Calculated properties

a shorted capacitor of wurtzite AlN (0001) between O-ended RuO2(100) electrodes (8 cation planes thick, rutile RuO2 strained to fit the film, single domain, at the interface that the polarization points toward) was studied in r2SCAN+rVV10 (remark: not checked against measurements; an electrode reconstructed; an interface reacted), where its film–electrode spacing, measured from the outermost cations to the first electrode plane equals 1.19 Å, its vertical buckling in the electrode's terminating layer at the interface equals 2.61 Å, its area-normalized Bader charge of the adjacent half-electrode equals -7.15 e/nm², its average net charge on the film's outermost nitrogen atoms from Bader analysis equals -2.33 e and its maximum protrusion of film nitrogen beyond the film's outermost cations equals 1.31 Å.
Within r2SCAN+rVV10, a short-circuited Mo(110)/Hf$_{0.5}$Zr$_{0.5}$O$_2$(001)/Mo(110) capacitor with a polar Pca2_1 film (8 cation planes thick, ordered alloy, bcc Mo strained to fit the film, abrupt single-domain model, polarization counted from cubic fluorite, with 1 O removed for each outermost cation at its top interface, polarized toward the top interface, at the interface that the polarization points away from) (remark: not checked against measurements) is found to have a film–electrode spacing, measured from the outermost cations to the first electrode plane of 2.75 Å, a vertical buckling in the electrode's terminating layer at the interface of 0.29 Å, an area-normalized Bader charge of the adjacent half-electrode of 2.86 e/nm², an average net charge on the film's outermost oxygen atoms from Bader analysis of -1.25 e and a maximum protrusion of film oxygen beyond the film's outermost cations of 1.44 Å.
a short-circuited Ru(0001)/Hf$_{0.5}$Zr$_{0.5}$O$_2$(111)/Ru(0001) capacitor with a polar Pca2_1 film (6 cation planes thick, ordered alloy, hcp Ru strained to fit the film, abrupt single-domain model, polarization counted from cubic fluorite, with 1/2 O added and 1/2 H added for each outermost cation at its top interface, polarized away from the top interface, at the interface that the polarization points away from) was studied in r2SCAN+rVV10 (remark: not checked against measurements), where its film–electrode spacing, measured from the outermost cations to the first electrode plane equals 3.46 Å, its vertical buckling in the electrode's terminating layer at the interface equals 0.30 Å, its area-normalized Bader charge of the adjacent half-electrode equals 4.44 e/nm², its average net charge on the film's outermost hydrogen atoms from Bader analysis equals 0.21 e, its average net charge on the film's outermost oxygen atoms from Bader analysis equals -1.21 e and its maximum protrusion of film hydrogen beyond the film's outermost cations equals 2.41 Å.
Within r2SCAN+rVV10, a shorted capacitor of tetragonal (P4mm) KNbO3 (001) between VO2-ended SrVO3(001) electrodes (17 cation planes thick, ending in KO, cubic perovskite SrVO3 strained to fit the film, abrupt single-domain model, at the interface that the polarization points away from) (remark: not checked against measurements) is found to have a film–electrode spacing, measured from the outermost cations to the first electrode plane of 1.93 Å, a vertical buckling in the electrode's terminating layer at the interface of 0.17 Å, an area-normalized Bader charge of the adjacent half-electrode of 1.08 e/nm², an average net charge on the film's outermost oxygen atoms from Bader analysis of -1.08 e and a maximum protrusion of film oxygen beyond the film's outermost cations of 0.08 Å.
Within r2SCAN+rVV10, a wurtzite AlN(0001) film sandwiched between two Al(111) electrodes under short-circuit boundary conditions (6 cation planes thick, fcc Al strained to fit the film, abrupt single-domain model, at the interface that the polarization points toward) (remark: not checked against measurements; an electrode reconstructed) is found to have a film–electrode spacing, measured from the outermost cations to the first electrode plane of 2.59 Å, a vertical buckling in the electrode's terminating layer at the interface of 0.16 Å, an area-normalized Bader charge of the adjacent half-electrode of -3.35 e/nm², an average net charge on the film's outermost nitrogen atoms from Bader analysis of -2.41 e and a maximum protrusion of film nitrogen beyond the film's outermost cations of -0.59 Å.
Within r2SCAN+rVV10, a shorted capacitor of wurtzite Al0.67Sc0.33N (0001) between B-ended ZrB2(0001) electrodes (8 cation planes thick, ordered alloy with zigzag chains of the rarer cation, AlB2-type ZrB2 strained to fit the film, abrupt single-domain model, at the interface that the polarization points toward) (remark: not checked against measurements) is found to have a film–electrode spacing, measured from the outermost cations to the first electrode plane of 2.32 Å, a vertical buckling in the electrode's terminating layer at the interface of 0.06 Å, an area-normalized Bader charge of the adjacent half-electrode of -5.18 e/nm², an average net charge on the film's outermost nitrogen atoms from Bader analysis of -2.21 e and a maximum protrusion of film nitrogen beyond the film's outermost cations of -0.54 Å.
a short-circuited LaNiO$_3$(001)/wurtzite AlN(0001)/LaNiO$_3$(001) capacitor with NiO$_2$-terminated electrodes (8 cation planes thick, cubic perovskite LaNiO3 strained to fit the film, single domain, at the interface that the polarization points away from) was studied in r2SCAN+rVV10 (remark: not checked against measurements; an electrode reconstructed; an interface reacted), where its film–electrode spacing, measured from the outermost cations to the first electrode plane equals 2.02 Å, its vertical buckling in the electrode's terminating layer at the interface equals 3.31 Å, its area-normalized Bader charge of the adjacent half-electrode equals -9.71 e/nm², its average net charge on the film's outermost nitrogen atoms from Bader analysis equals -1.06 e and its maximum protrusion of film nitrogen beyond the film's outermost cations equals 3.02 Å.
a ferroelectric Pca2_1 HfO$_2$(001) film sandwiched between B-terminated TiB$_2$(0001) electrodes under short-circuit conditions (8 cation planes thick, AlB2-type TiB2 strained to fit the film, abrupt single-domain model, polarization counted from cubic fluorite, at the interface that the polarization points toward) was studied in r2SCAN+rVV10 (remark: not checked against measurements; the film reconstructed here), where its film–electrode spacing, measured from the outermost cations to the first electrode plane equals 2.17 Å, its vertical buckling in the electrode's terminating layer at the interface equals 0.45 Å, its area-normalized Bader charge of the adjacent half-electrode equals -1.24 e/nm², its average net charge on the film's outermost oxygen atoms from Bader analysis equals -1.37 e and its maximum protrusion of film oxygen beyond the film's outermost cations equals 0.75 Å.
WZ GaN(0001) between B-terminated ZrB$_2$(0001) plates with no voltage across them (8 cation planes thick, AlB2-type ZrB2 strained to fit the film, abrupt single-domain model, at the interface that the polarization points away from) was studied in r2SCAN+rVV10 (remark: not checked against measurements), where its film–electrode spacing, measured from the outermost cations to the first electrode plane equals 2.46 Å, its vertical buckling in the electrode's terminating layer at the interface equals 0.44 Å, its area-normalized Bader charge of the adjacent half-electrode equals 6.02 e/nm², its average net charge on the film's outermost nitrogen atoms from Bader analysis equals -1.73 e and its maximum protrusion of film nitrogen beyond the film's outermost cations equals 0.65 Å.
Within r2SCAN+rVV10, (0001)-oriented wurtzite Ga$_{0.67}$Sc$_{0.33}$N between short-circuited nitrogen-terminated TaN(111) electrodes (8 cation planes thick, ordered alloy with zigzag chains of the rarer cation, rock-salt TaN strained to fit the film, abrupt single-domain model, at the interface that the polarization points toward) (remark: not checked against measurements; the electrode is strained by up to 6.5%; an electrode reconstructed) is found to have a film–electrode spacing, measured from the outermost cations to the first electrode plane of 2.01 Å, a vertical buckling in the electrode's terminating layer at the interface of 0.05 Å, an area-normalized Bader charge of the adjacent half-electrode of -2.83 e/nm², an average net charge on the film's outermost nitrogen atoms from Bader analysis of -1.68 e and a maximum protrusion of film nitrogen beyond the film's outermost cations of -0.57 Å.
a ferroelectric Pca2_1 Hf$_{0.5}$Zr$_{0.5}$O$_2$(111) film sandwiched between Mo-terminated MoN(0001) electrodes under short-circuit conditions (6 cation planes thick, ordered alloy, NiAs-type MoN strained to fit the film, abrupt single-domain model, polarization counted from cubic fluorite, at the interface that the polarization points toward) was studied in r2SCAN+rVV10 (remark: not checked against measurements; the electrode is strained by up to 5.4%), where its film–electrode spacing, measured from the outermost cations to the first electrode plane equals 2.71 Å, its vertical buckling in the electrode's terminating layer at the interface equals 0.21 Å, its area-normalized Bader charge of the adjacent half-electrode equals 1.13 e/nm², its average net charge on the film's outermost oxygen atoms from Bader analysis equals -1.31 e and its maximum protrusion of film oxygen beyond the film's outermost cations equals 1.11 Å.
Within r2SCAN+rVV10, a short-circuited Co(0001)/Hf$_{0.5}$Zr$_{0.5}$O$_2$(111)/Co(0001) capacitor with a polar Pca2_1 film (6 cation planes thick, ordered alloy, hcp Co strained to fit the film, abrupt single-domain model, polarization counted from cubic fluorite, at the interface that the polarization points away from) (remark: not checked against measurements) is found to have a film–electrode spacing, measured from the outermost cations to the first electrode plane of 2.77 Å, a vertical buckling in the electrode's terminating layer at the interface of 0.40 Å, an area-normalized Bader charge of the adjacent half-electrode of 1.58 e/nm², a mean magnetic moment in the electrode's first plane of 1.80 μB, an average net charge on the film's outermost oxygen atoms from Bader analysis of -1.28 e and a maximum protrusion of film oxygen beyond the film's outermost cations of 1.27 Å.
Within r2SCAN+rVV10, an MFM capacitor at 0 V (ferroelectric: Pca21 ZrO$_2$ (111), both electrodes: V-terminated VN (111)) (6 cation planes thick, rock-salt VN strained to fit the film, abrupt single-domain model, polarization counted from cubic fluorite, at the interface that the polarization points away from) (remark: not checked against measurements; the electrode is strained by up to 6.5%; an electrode reconstructed; the film became distorted at an interface) is found to have a film–electrode spacing, measured from the outermost cations to the first electrode plane of 2.62 Å, a vertical buckling in the electrode's terminating layer at the interface of 0.38 Å, an area-normalized Bader charge of the adjacent half-electrode of 4.49 e/nm², an average net charge on the film's outermost oxygen atoms from Bader analysis of -1.36 e and a maximum protrusion of film oxygen beyond the film's outermost cations of 1.29 Å.
an MFM capacitor of tetragonal (P4mm) BaTiO$_3$ (001) with its TiC(001) top and bottom electrodes shorted (16 cation planes thick, ending in TiO2 below and BaO above, rock-salt TiC strained to fit the film, abrupt single-domain model, polarized away from the top interface, at the interface that the polarization points toward) was studied in r2SCAN+rVV10 (remark: not checked against measurements; the electrode is strained by up to 8.2%), where its film–electrode spacing, measured from the outermost cations to the first electrode plane equals 2.14 Å, its vertical buckling in the electrode's terminating layer at the interface equals 0.23 Å, its area-normalized Bader charge of the adjacent half-electrode equals 0.38 e/nm², its average net charge on the film's outermost oxygen atoms from Bader analysis equals -1.28 e and its maximum protrusion of film oxygen beyond the film's outermost cations equals -0.01 Å.
Within r2SCAN+rVV10, a short-circuited SrIrO$_3$/BaTiO$_3$/SrIrO$_3$ (001) capacitor with a tetragonal P4mm film and SrO-terminated electrodes (17 cation planes thick, ending in TiO2, cubic perovskite SrIrO3 strained to fit the film, abrupt single-domain model, at the interface that the polarization points away from) (remark: not checked against measurements) is found to have a film–electrode spacing, measured from the outermost cations to the first electrode plane of 1.96 Å, a vertical buckling in the electrode's terminating layer at the interface of 0.08 Å, an area-normalized Bader charge of the adjacent half-electrode of 1.36 e/nm², an average net charge on the film's outermost oxygen atoms from Bader analysis of -1.32 e and a maximum protrusion of film oxygen beyond the film's outermost cations of 0.11 Å.
a tetragonal P4mm PbTiO$_3$(001) ferroelectric capacitor with Pd(001) electrodes under short-circuit boundary conditions (17 cation planes thick, ending in PbO, fcc Pd strained to fit the film, abrupt single-domain model, at the interface that the polarization points toward) was studied in r2SCAN+rVV10 (remark: not checked against measurements), where its film–electrode spacing, measured from the outermost cations to the first electrode plane equals 2.50 Å, its vertical buckling in the electrode's terminating layer at the interface equals 0.19 Å, its area-normalized Bader charge of the adjacent half-electrode equals -1.56 e/nm², its average net charge on the film's outermost oxygen atoms from Bader analysis equals -1.16 e and its maximum protrusion of film oxygen beyond the film's outermost cations equals -0.40 Å.
Within r2SCAN+rVV10, an MFM capacitor of tetragonal (P4mm) KNbO$_3$ (001) with its VN(001) top and bottom electrodes shorted (17 cation planes thick, ending in KO, rock-salt VN strained to fit the film, abrupt single-domain model, polarity named as it started, at the interface that the polarization points away from) (remark: not checked against measurements; the film lost most of its polarization as it relaxed) is found to have a film–electrode spacing, measured from the outermost cations to the first electrode plane of 2.66 Å, a vertical buckling in the electrode's terminating layer at the interface of 0.80 Å, an area-normalized Bader charge of the adjacent half-electrode of 2.68 e/nm², an average net charge on the film's outermost oxygen atoms from Bader analysis of -1.08 e and a maximum protrusion of film oxygen beyond the film's outermost cations of 0.50 Å.
Within r2SCAN+rVV10, a shorted capacitor of wurtzite Al0.67Sc0.33N (0001) between Cu(111) electrodes (8 cation planes thick, ordered alloy with zigzag chains of the rarer cation, fcc Cu strained to fit the film, abrupt single-domain model, at the interface that the polarization points toward) (remark: not checked against measurements) is found to have a film–electrode spacing, measured from the outermost cations to the first electrode plane of 2.44 Å, a vertical buckling in the electrode's terminating layer at the interface of 0.46 Å, an area-normalized Bader charge of the adjacent half-electrode of -4.27 e/nm², an average net charge on the film's outermost nitrogen atoms from Bader analysis of -2.22 e and a maximum protrusion of film nitrogen beyond the film's outermost cations of -0.50 Å.
Within r2SCAN+rVV10, a ferroelectric Pca2_1 ZrO$_2$(111) film sandwiched between W-terminated WN(0001) electrodes under short-circuit conditions (6 cation planes thick, NiAs-type WN strained to fit the film, abrupt single-domain model, polarization counted from cubic fluorite, at the interface that the polarization points toward) (remark: not checked against measurements) is found to have a film–electrode spacing, measured from the outermost cations to the first electrode plane of 2.79 Å, a vertical buckling in the electrode's terminating layer at the interface of 0.18 Å, an area-normalized Bader charge of the adjacent half-electrode of 0.15 e/nm², an average net charge on the film's outermost oxygen atoms from Bader analysis of -1.30 e and a maximum protrusion of film oxygen beyond the film's outermost cations of 1.21 Å.
a shorted capacitor of wurtzite Al0.67Sc0.33N (0001) between Pt(111) electrodes (8 cation planes thick, ordered alloy with zigzag chains of the rarer cation, fcc Pt strained to fit the film, single domain, with 1 N added for each outermost cation at its top interface, polarized away from the top interface, at the interface that the polarization points away from) was studied in r2SCAN+rVV10 (remark: not checked against measurements; an interface reacted), where its film–electrode spacing, measured from the outermost cations to the first electrode plane equals 4.27 Å, its vertical buckling in the electrode's terminating layer at the interface equals 0.37 Å, its area-normalized Bader charge of the adjacent half-electrode equals 1.63 e/nm², its average net charge on the film's outermost nitrogen atoms from Bader analysis equals -0.94 e and its maximum protrusion of film nitrogen beyond the film's outermost cations equals 2.49 Å.
Within r2SCAN+rVV10, a short-circuited W(110)/HfO$_2$(001)/W(110) capacitor with a polar Pca2_1 film (8 cation planes thick, bcc W strained to fit the film, abrupt single-domain model, polarization counted from cubic fluorite, at the interface that the polarization points toward) (remark: not checked against measurements) is found to have a film–electrode spacing, measured from the outermost cations to the first electrode plane of 2.55 Å, a vertical buckling in the electrode's terminating layer at the interface of 0.37 Å, an area-normalized Bader charge of the adjacent half-electrode of -0.16 e/nm², an average net charge on the film's outermost oxygen atoms from Bader analysis of -1.26 e and a maximum protrusion of film oxygen beyond the film's outermost cations of 0.86 Å.
a shorted capacitor of tetragonal (P4mm) PbZr0.5Ti0.5O3 (001) between RuO2-ended SrRuO3(001) electrodes (17 cation planes thick, ending in PbO, ordered alloy, cubic perovskite SrRuO3 strained to fit the film, abrupt single-domain model, at the interface that the polarization points toward) was studied in r2SCAN+rVV10 (remark: not checked against measurements), where its film–electrode spacing, measured from the outermost cations to the first electrode plane equals 1.58 Å, its vertical buckling in the electrode's terminating layer at the interface equals 0.15 Å, its area-normalized Bader charge of the adjacent half-electrode equals -3.07 e/nm², its average net charge on the film's outermost oxygen atoms from Bader analysis equals -1.19 e and its maximum protrusion of film oxygen beyond the film's outermost cations equals -0.35 Å.
Within r2SCAN+rVV10, a shorted capacitor of polar (Pca21) ZrO2 (111) between Ir(111) electrodes (6 cation planes thick, fcc Ir strained to fit the film, abrupt single-domain model, polarization counted from cubic fluorite, at the interface that the polarization points away from) (remark: not checked against measurements) is found to have a film–electrode spacing, measured from the outermost cations to the first electrode plane of 2.92 Å, a vertical buckling in the electrode's terminating layer at the interface of 0.09 Å, an area-normalized Bader charge of the adjacent half-electrode of 0.85 e/nm², an average net charge on the film's outermost oxygen atoms from Bader analysis of -1.21 e and a maximum protrusion of film oxygen beyond the film's outermost cations of 0.98 Å.
Within r2SCAN+rVV10, a shorted capacitor of tetragonal (P4mm) PbTiO3 (001) between Pt(001) electrodes (17 cation planes thick, ending in PbO, at -1% biaxial strain, fcc Pt strained to fit the film, abrupt single-domain model, at the interface that the polarization points toward) (remark: not checked against measurements) is found to have a film–electrode spacing, measured from the outermost cations to the first electrode plane of 2.69 Å, a vertical buckling in the electrode's terminating layer at the interface of 0.09 Å, an area-normalized Bader charge of the adjacent half-electrode of -2.27 e/nm², an average net charge on the film's outermost oxygen atoms from Bader analysis of -1.16 e and a maximum protrusion of film oxygen beyond the film's outermost cations of -0.55 Å.
Within r2SCAN+rVV10, the short-circuited Pt/o-Hf$_{0.5}$Zr$_{0.5}$O$_2$/Pt heterostructure (polar Pca2_1 phase, all layers (111)-oriented) (6 cation planes thick, ordered alloy, fcc Pt strained to fit the film, abrupt single-domain model, polarization counted from cubic fluorite, at the interface that the polarization points toward) (remark: not checked against measurements; an electrode reconstructed) is found to have a film–electrode spacing, measured from the outermost cations to the first electrode plane of 2.77 Å, a vertical buckling in the electrode's terminating layer at the interface of 0.31 Å, an area-normalized Bader charge of the adjacent half-electrode of -1.69 e/nm², an average net charge on the film's outermost oxygen atoms from Bader analysis of -1.23 e and a maximum protrusion of film oxygen beyond the film's outermost cations of 0.82 Å.
a wurtzite GaN(0001) film sandwiched between two Cr(110) electrodes under short-circuit boundary conditions (8 cation planes thick, bcc Cr strained to fit the film, single domain, at the interface that the polarization points toward) was studied in r2SCAN+rVV10 (remark: not checked against measurements; an interface reacted; the film reconstructed here), where its film–electrode spacing, measured from the outermost cations to the first electrode plane equals 2.40 Å, its vertical buckling in the electrode's terminating layer at the interface equals 0.25 Å, its area-normalized Bader charge of the adjacent half-electrode equals 0.78 e/nm², its average net charge on the film's outermost nitrogen atoms from Bader analysis equals -1.56 e and its maximum protrusion of film nitrogen beyond the film's outermost cations equals -0.71 Å.
Within r2SCAN+rVV10, a wurtzite Al$_{0.67}$Sc$_{0.33}$N(0001) capacitor with shorted TiN(001) electrodes (8 cation planes thick, ordered alloy with zigzag chains of the rarer cation, rock-salt TiN strained to fit the film, abrupt single-domain model, at the interface that the polarization points toward) (remark: not checked against measurements; the electrode is strained by up to 5.6%) is found to have a film–electrode spacing, measured from the outermost cations to the first electrode plane of 2.31 Å, a vertical buckling in the electrode's terminating layer at the interface of 0.44 Å, an area-normalized Bader charge of the adjacent half-electrode of -3.42 e/nm², an average net charge on the film's outermost nitrogen atoms from Bader analysis of -2.23 e and a maximum protrusion of film nitrogen beyond the film's outermost cations of -0.37 Å.
Within r2SCAN+rVV10, a short-circuited Hf(0001)/HfO$_2$(001)/Hf(0001) capacitor with a polar Pca2_1 film (8 cation planes thick, hcp Hf strained to fit the film, abrupt single-domain model, polarization counted from cubic fluorite, at the interface that the polarization points away from) (remark: not checked against measurements; the electrode is strained by up to 5.6%) is found to have a film–electrode spacing, measured from the outermost cations to the first electrode plane of 2.90 Å, a vertical buckling in the electrode's terminating layer at the interface of 0.29 Å, an area-normalized Bader charge of the adjacent half-electrode of 5.83 e/nm², an average net charge on the film's outermost oxygen atoms from Bader analysis of -1.38 e and a maximum protrusion of film oxygen beyond the film's outermost cations of 1.67 Å.
a shorted capacitor of wurtzite AlN (0001) between Cu(001) electrodes (8 cation planes thick, fcc Cu strained to fit the film, abrupt single-domain model, at the interface that the polarization points toward) was studied in r2SCAN+rVV10 (remark: not checked against measurements; the electrode is strained by up to 6.4%), where its film–electrode spacing, measured from the outermost cations to the first electrode plane equals 2.18 Å, its vertical buckling in the electrode's terminating layer at the interface equals 0.08 Å, its area-normalized Bader charge of the adjacent half-electrode equals -4.28 e/nm², its average net charge on the film's outermost nitrogen atoms from Bader analysis equals -2.39 e and its maximum protrusion of film nitrogen beyond the film's outermost cations equals -0.61 Å.
Within r2SCAN+rVV10, a wurtzite AlN(0001) film sandwiched between two W(110) electrodes under short-circuit boundary conditions (10 cation planes thick, bcc W strained to fit the film, abrupt single-domain model, at the interface that the polarization points away from) (remark: not checked against measurements) is found to have a film–electrode spacing, measured from the outermost cations to the first electrode plane of 2.62 Å, a vertical buckling in the electrode's terminating layer at the interface of 0.05 Å, an area-normalized Bader charge of the adjacent half-electrode of 4.09 e/nm², an average net charge on the film's outermost nitrogen atoms from Bader analysis of -2.16 e and a maximum protrusion of film nitrogen beyond the film's outermost cations of 0.73 Å.
a ferroelectric Pca2_1 Hf$_{0.5}$Zr$_{0.5}$O$_2$(001) film sandwiched between Ti-terminated TiN(111) electrodes under short-circuit conditions (8 cation planes thick, ordered alloy, rock-salt TiN strained to fit the film, abrupt single-domain model, polarization counted from cubic fluorite, with 1/6 O added for each outermost cation at its top interface, polarized away from the top interface, at the interface that the polarization points away from) was studied in r2SCAN+rVV10 (remark: not checked against measurements; the film became distorted at an interface), where its film–electrode spacing, measured from the outermost cations to the first electrode plane equals 2.78 Å, its vertical buckling in the electrode's terminating layer at the interface equals 0.16 Å, its area-normalized Bader charge of the adjacent half-electrode equals 7.13 e/nm², its average net charge on the film's outermost oxygen atoms from Bader analysis equals -1.40 e and its maximum protrusion of film oxygen beyond the film's outermost cations equals 1.64 Å.
Within r2SCAN+rVV10, a shorted capacitor of tetragonal (P4mm) KNbO3 (001) between Ru-ended RuAl(001) electrodes (17 cation planes thick, ending in KO, CsCl-type RuAl strained to fit the film, abrupt single-domain model, at the interface that the polarization points toward) (remark: not checked against measurements; the electrode is strained by up to 5.8%) is found to have a film–electrode spacing, measured from the outermost cations to the first electrode plane of 2.49 Å, a vertical buckling in the electrode's terminating layer at the interface of 0.34 Å, an area-normalized Bader charge of the adjacent half-electrode of 0.98 e/nm², an average net charge on the film's outermost oxygen atoms from Bader analysis of -1.15 e and a maximum protrusion of film oxygen beyond the film's outermost cations of 0.21 Å.